DFT results

crystal  system  theory  remark  ¹⁷O NMR quadrupolar coupling parameter C_Q [MHz]
a-InGaZnO<sub>4</sub> (low density, 5.53 g/cc)  O atom (bonded to 1 In, 1 Ga and 2 Zn; 2.50 Å from the defect) at interstitial H (charge -1; as H on metal; nearest metals Ga at 1.6 Å, In at 2.5 Å, In at 2.5 Å, Zn at 2.6 Å and Ga at 2.6 Å)  HSE06 on r2SCAN geometries  such values missed their lab check; a learned potential made the glass; usually not the lowest form at this charge  2.27